First-principles data

- W-site Ti in amorphous W2N, mean over sites: r²SCAN (remark: not checked against measurements; a learned potential made the glass; some hops don't start from their lowest state; sites were chosen for an easy hop of the host's atom) migration barrier into a neighboring W vacancy 0.81 eV
- W-site Ti in amorphous W4N, mean over sites: r²SCAN (remark: not checked against measurements; a learned potential made the glass; other atoms move most in some hops; sites were chosen for an easy hop of the host's atom) migration barrier into a neighboring W vacancy 0.44 eV
- W-site Bi in amorphous W2N, mean over sites: RPBE on r2SCAN geometries (remark: not checked against measurements; a learned potential made the glass; some hops end in hardly any well; only 1 site gave a value; sites were chosen for an easy hop of the host's atom) migration barrier into a neighboring W vacancy 2.15 eV, ΔQ relative to W self-diffusion (ΔEm − Eb, vacancy mechanism, Eb > 0 for attraction) -1.67 eV
- W-site Cu in amorphous W50Si20N30, mean over sites: r²SCAN (remark: not checked against measurements; a learned potential made the glass; the glass settled further at some sites; sites were chosen for an easy hop of the host's atom) migration barrier into a neighboring W vacancy 0.39 eV
- W-site Al in amorphous W2N, mean over sites: PBEsol on r2SCAN geometries (remark: not checked against measurements; a learned potential made the glass; some hops end in hardly any well; some hops don't start from their lowest state; sites were chosen for an easy hop of the host's atom) migration barrier into a neighboring W vacancy 0.78 eV, ΔQ relative to W self-diffusion (ΔEm − Eb, vacancy mechanism, Eb > 0 for attraction) -0.82 eV
- W-site Rh in amorphous W39Si23N38, mean over sites: RPBE on r2SCAN geometries (remark: not checked against measurements; a learned potential made the glass; sites were chosen for an easy hop of the host's atom) migration barrier into a neighboring W vacancy 1.10 eV
- Na on W's site in amorphous W2C, mean over sites: RPBE on r2SCAN geometries (remark: not checked against measurements; a learned potential made the glass; some hops end in hardly any well; only 2 sites gave a value; sites were chosen for an easy hop of the host's atom) migration barrier into a neighboring W vacancy 0.16 eV, ΔQ relative to W self-diffusion (ΔEm − Eb, vacancy mechanism, Eb > 0 for attraction) -0.62 eV
- W-site Pd in amorphous W2N, mean over sites: r²SCAN (remark: not checked against measurements; a learned potential made the glass; some hops end in hardly any well; sites were chosen for an easy hop of the host's atom) migration barrier into a neighboring W vacancy 0.98 eV, ΔQ relative to W self-diffusion (ΔEm − Eb, vacancy mechanism, Eb > 0 for attraction) -0.71 eV